Calculated properties

Within DD-RSH-CAM, NaTlO2 (R3m) is found to have a computed direct gap E_g,dir of 2.559 eV.